Q: What does r2SCAN on HSE06 geometries give for F on O's site next to interstitial F in alpha-quartz SiO2 in P3221 (charge -1, spin 1/2, about C1 symmetry, nucleus: O with 2 Si at 1.60 to 1.69 Å, 3.41 Å from the atom with the most spin) (remark: this charge is never the stable one; in a test radical the isotropic part was over 25% off the all-electron value)?
A: The isotropic hyperfine parameter a for ¹⁷O is -16.6 MHz and the ¹⁷O dipolar hyperfine coupling T (A∥ = a_iso + 2T) is -2.66 MHz.

Q: What does DD-PBE0 on HSE06 geometries give for Fe on In's site in bixbyite In2O3 in Ia-3 (charge +1, spin 2, on the In site with 6 O at a mean 2.19 Å, about C2 symmetry, nucleus: O with 1 Fe at 1.87 Å and 3 In at 2.29 to 2.39 Å, 1.87 Å from the atom with the most spin, mean of 2 alike)?
A: The isotropic hyperfine parameter a for ¹⁷O is -5.49 MHz, the ¹⁷O dipolar hyperfine coupling T (A∥ = a_iso + 2T) is 5.10 MHz, the ¹⁷O quadrupolar coupling constant C_Q is -6.08 MHz and the net spin within the atom's Voronoi cell is -0.009 electrons.

Task: estimate the PBEsol on HSE06 geometries result for a vacancy of O next to interstitial H in hexagonal La2O3 in P-3m1 (charge -2, spin 3/2, on the O site with 4 La at a mean 2.39 Å, about C3v symmetry, nucleus: O with 4 La at 2.34 to 2.44 Å, 4.62 Å from the atom with the most spin, mean of 3 alike) (remark: the ground state is unsure).
Answer: isotropic hyperfine parameter a for ¹⁷O -0.26 MHz, ¹⁷O dipolar hyperfine coupling T (A∥ = a_iso + 2T) -0.53 MHz, ¹⁷O quadrupolar coupling constant C_Q -0.65 MHz and net spin within the atom's Voronoi cell 0.030 electrons

Task: estimate the HSE06 hybrid DFT result for a vacancy of O in rutile TiO2 in P42/mnm (charge 0, spin 1, about C1 symmetry, nucleus: O with 3 Ti at 1.75 to 2.03 Å, 5.78 Å from the atom with the most spin).
Answer: isotropic hyperfine parameter a for ¹⁷O 3.09 MHz, ¹⁷O dipolar hyperfine coupling T (A∥ = a_iso + 2T) -1.21 MHz, ¹⁷O quadrupolar coupling constant C_Q 1.42 MHz, η 0.56, net spin within the atom's Voronoi cell 0.013 electrons and PAW-sphere s spin population of the atom -0.001 electrons

Task: estimate the PBEsol on HSE06 geometries result for a vacancy of O next to a vacancy of O in alpha-quartz GeO2 in P3121 (charge -1, spin 1/2, about C2 symmetry, nucleus: O with 2 Ge at 1.73 to 1.75 Å, 3.57 Å from the atom with the most spin, mean of 2 alike).
Answer: isotropic hyperfine parameter a for ¹⁷O -9.50 MHz, ¹⁷O dipolar hyperfine coupling T (A∥ = a_iso + 2T) -0.16 MHz, ¹⁷O quadrupolar coupling constant C_Q -7.40 MHz and net spin within the atom's Voronoi cell 0.005 electrons

Q: What does HSE06 hybrid DFT give for Al on Zn's site next to a vacancy of Zn in wurtzite ZnO in P63mc (charge +1, spin 1, about Cs symmetry, nucleus: O with 3 Zn at 1.89 to 1.91 Å, 3.47 Å from the atom with the most spin)?
A: The isotropic hyperfine parameter a for ¹⁷O is -4.60 MHz, the ¹⁷O dipolar hyperfine coupling T (A∥ = a_iso + 2T) is -3.72 MHz, the ¹⁷O quadrupolar coupling constant C_Q is 2.68 MHz, the η is 0.07, the net spin within the atom's Voronoi cell is 0.047 electrons and the PAW-sphere s spin population of the atom is 0.002 electrons.

Task: estimate the DD-PBE0 on HSE06 geometries result for Fe replacing Ga (FeGa) in β-Ga2O3 (charge 0, spin 5/2, on the Ga site with 6 O at a mean 2.00 Å, about Cs symmetry, nucleus: O with 3 Ga at 1.86 to 2.07 Å and 1 Fe at 2.12 Å, 2.12 Å from the atom with the most spin, mean of 2 alike).
Answer: isotropic hyperfine parameter a for ¹⁷O -9.30 MHz, ¹⁷O dipolar hyperfine coupling T (A∥ = a_iso + 2T) -2.60 MHz, ¹⁷O quadrupolar coupling constant C_Q -2.61 MHz and net spin within the atom's Voronoi cell 0.070 electrons

Task: estimate the PBEsol on HSE06 geometries result for Ga replacing Hf (GaHf) in HfO4Zr in Pc (polar orthorhombic phase, Hf and Zr in alternate (001) planes, charge 0, spin 1/2, about C1 symmetry, nucleus: O with 1 Ga at 2.03 Å, 1 Hf at 2.36 Å and 1 Zr at 2.36 Å, with the most spin) (remark: a lower, rearranged state exists).
Answer: isotropic hyperfine parameter a for ¹⁷O -25.6 MHz, ¹⁷O dipolar hyperfine coupling T (A∥ = a_iso + 2T) -87.4 MHz, ¹⁷O quadrupolar coupling constant C_Q -8.02 MHz and net spin within the atom's Voronoi cell 0.589 electrons

Task: estimate the PBEsol on HSE06 geometries result for Ge replacing Al next to an Al-site vacancy (GeAl–VAl) in alpha-Al2O3 (charge 0, spin 1, about C1 symmetry, nucleus: O with 3 Al at 1.87 to 1.94 Å, with the most spin, mean of 2 alike) (remark: the ground state is unsure).
Answer: isotropic hyperfine parameter a for ¹⁷O -14.0 MHz, ¹⁷O dipolar hyperfine coupling T (A∥ = a_iso + 2T) -45.8 MHz, ¹⁷O quadrupolar coupling constant C_Q -8.80 MHz and net spin within the atom's Voronoi cell 0.595 electrons

Q: What does r2SCAN on HSE06 geometries give for Si replacing Ga next to a Ga-site vacancy (SiGa–VGa) in GaInO4Zn in P2/m (Ga and Zn ordered in rows, charge -1, spin 1/2, about C1 symmetry, nucleus: O with 2 Ga at 1.89 to 2.20 Å and 2 Zn at 1.98 to 1.99 Å, 2.55 Å from the atom with the most spin) (remark: this charge is never the stable one; in a test radical the isotropic part was over 25% off the all-electron value)?
A: The isotropic hyperfine parameter a for ¹⁷O is -24.8 MHz and the ¹⁷O dipolar hyperfine coupling T (A∥ = a_iso + 2T) is -16.2 MHz.

Task: estimate the r2SCAN on HSE06 geometries result for an O-site vacancy next to an O-site vacancy (VO–VO) in monoclinic O2Zr in P21/c (charge +1, spin 1/2, on the O site with 4 Zr at a mean 2.21 Å and the O site with 3 Zr at a mean 2.09 Å, about C1 symmetry, nucleus: O with 3 Zr at 2.06 to 2.12 Å, 3.63 Å from the atom with the most spin) (remark: in a test radical the isotropic part was over 25% off the all-electron value).
Answer: isotropic hyperfine parameter a for ¹⁷O -8.96 MHz and ¹⁷O dipolar hyperfine coupling T (A∥ = a_iso + 2T) -3.01 MHz

Q: What does HSE06 hybrid DFT give for Co replacing Hf (CoHf) in monoclinic HfO2 (charge -2, spin 3/2, about C1 symmetry, nucleus: O with 2 Hf at 1.97 to 2.06 Å and 1 Co at 2.06 Å, 2.06 Å from the atom with the most spin)?
A: The isotropic hyperfine parameter a for ¹⁷O is -12.9 MHz, the ¹⁷O dipolar hyperfine coupling T (A∥ = a_iso + 2T) is -2.40 MHz, the ¹⁷O quadrupolar coupling constant C_Q is 0.58 MHz, the η is 0.63, the net spin within the atom's Voronoi cell is 0.041 electrons and the PAW-sphere s spin population of the atom is 0.004 electrons.

Q: What does r2SCAN on HSE06 geometries give for N on O's site next to interstitial H in Si2N2O in Cmc21 (charge -1, spin 1/2, about Cs symmetry, nucleus: O with 2 Si at 1.62 to 1.63 Å, 3.81 Å from the atom with the most spin, mean of 2 alike) (remark: this charge is never the stable one; in a test radical the isotropic part was over 25% off the all-electron value)?
A: The isotropic hyperfine parameter a for ¹⁷O is -12.5 MHz and the ¹⁷O dipolar hyperfine coupling T (A∥ = a_iso + 2T) is -0.30 MHz.

Task: estimate the r2SCAN on HSE06 geometries result for interstitial N next to interstitial O in diamond cubic Si in Fd-3m (charge 0, spin 1/2, about Cs symmetry, nucleus: O with 2 Si at 1.64 to 1.66 Å, part of the defect, 2.87 Å from the atom with the most spin) (remark: this charge is never the stable one; in a test radical the isotropic part was over 25% off the all-electron value).
Answer: isotropic hyperfine parameter a for ¹⁷O -14.3 MHz and ¹⁷O dipolar hyperfine coupling T (A∥ = a_iso + 2T) -0.34 MHz

Q: What does DD-PBE0 on HSE06 geometries give for a vacancy of Ti in tetragonal SrTiO3 in I4/mcm (charge -3, spin 1/2, about C1 symmetry, nucleus: O with 2 Ti at 1.97 to 2.07 Å and 3 Sr at 2.70 to 2.80 Å, 2.33 Å from the atom with the most spin) (remark: this charge is never the stable one; some of the distortion may be the host's own)?
A: The isotropic hyperfine parameter a for ¹⁷O is -44.2 MHz, the ¹⁷O dipolar hyperfine coupling T (A∥ = a_iso + 2T) is -46.7 MHz, the ¹⁷O quadrupolar coupling constant C_Q is -4.43 MHz and the net spin within the atom's Voronoi cell is 0.290 electrons.

Task: estimate the r2SCAN on HSE06 geometries result for an O-site vacancy next to H at an interstitial site (V_O–H_i) in hafnon (HfO4Si) (charge -2, spin 1/2, about C1 symmetry, nucleus: O with 1 Si at 1.72 Å and 2 Hf at 2.09 to 2.21 Å, 3.79 Å from the atom with the most spin) (remark: in a test radical the isotropic part was over 25% off the all-electron value).
Answer: isotropic hyperfine parameter a for ¹⁷O -26.1 MHz and ¹⁷O dipolar hyperfine coupling T (A∥ = a_iso + 2T) -2.70 MHz